First-principles data

CsICl4 in C2/c by r2SCAN + SOC => valence-band spin splitting Δ<sub>v</sub> 0.00 meV, spin-splitting parameter α of the valence band 0.00 eV Å, spin-orbit-induced spin splitting in the conduction band 0.00 meV, conduction-band spin-splitting constant α 0.00 eV Å
C3H2N2O3 in P21/c by r2SCAN + SOC => valence-band spin splitting Δ<sub>v</sub> 0.00 meV, spin-splitting parameter α of the valence band 0.00 eV Å, spin-orbit-induced spin splitting in the conduction band 0.00 meV, conduction-band spin-splitting constant α 0.00 eV Å
Rh<sub>3</sub>TlNa<sub>4</sub>O<sub>8</sub> in R-3m by r2SCAN + SOC => valence-band spin splitting Δ<sub>v</sub> 0.00 meV, spin-splitting parameter α of the valence band 0.00 eV Å, spin-orbit-induced spin splitting in the conduction band 0.00 meV, conduction-band spin-splitting constant α 0.00 eV Å
FrAsS<sub>3</sub> in Immm by r2SCAN + SOC => valence-band spin splitting Δ<sub>v</sub> 0.00 meV, spin-splitting parameter α of the valence band 0.00 eV Å, spin-orbit-induced spin splitting in the conduction band 0.00 meV, conduction-band spin-splitting constant α 0.00 eV Å
AlGaCaSe<sub>4</sub> in P4/nbm by r2SCAN + SOC => valence-band spin splitting Δ<sub>v</sub> 0.00 meV, spin-splitting parameter α of the valence band 0.00 eV Å, spin-orbit-induced spin splitting in the conduction band 0.00 meV, conduction-band spin-splitting constant α 0.00 eV Å
Au<sub>2</sub>ZnBr<sub>4</sub> in I-42m by r2SCAN + SOC => valence-band spin splitting Δ<sub>v</sub> 0.00 meV, spin-splitting parameter α of the valence band 0.14 eV Å, spin-orbit-induced spin splitting in the conduction band 0.00 meV
Ga<sub>9</sub>Tl<sub>3</sub>O<sub>2</sub>S<sub>13</sub> in P-6 by r2SCAN + SOC => valence-band spin splitting Δ<sub>v</sub> 0.00 meV, spin-orbit-induced spin splitting in the conduction band 6 meV
Zr<sub>2</sub>ON<sub>2</sub> in P1 by r2SCAN + SOC => valence-band spin splitting Δ<sub>v</sub> 16 meV, spin-orbit-induced spin splitting in the conduction band 0.00 meV
C<sub>8</sub>H<sub>6</sub>BrN in P-1 by r2SCAN + SOC => valence-band spin splitting Δ<sub>v</sub> 0.00 meV, spin-splitting parameter α of the valence band 0.00 eV Å, spin-orbit-induced spin splitting in the conduction band 0.00 meV, conduction-band spin-splitting constant α 0.00 eV Å
SrGa2As2 in P63/mmc by r2SCAN + SOC => valence-band spin splitting Δ<sub>v</sub> 0.00 meV, spin-splitting parameter α of the valence band 0.00 eV Å, spin-orbit-induced spin splitting in the conduction band 0.00 meV, conduction-band spin-splitting constant α 0.00 eV Å
RbOH in P21/m by r2SCAN + SOC => valence-band spin splitting Δ<sub>v</sub> 0.00 meV, spin-splitting parameter α of the valence band 0.00 eV Å, spin-orbit-induced spin splitting in the conduction band 0.00 meV, conduction-band spin-splitting constant α 0.00 eV Å
In<sub>3</sub>Na<sub>2</sub>KCl<sub>6</sub> in C2/m by r2SCAN + SOC => valence-band spin splitting Δ<sub>v</sub> 0.00 meV, spin-splitting parameter α of the valence band 0.00 eV Å, spin-orbit-induced spin splitting in the conduction band 0.00 meV, conduction-band spin-splitting constant α 0.00 eV Å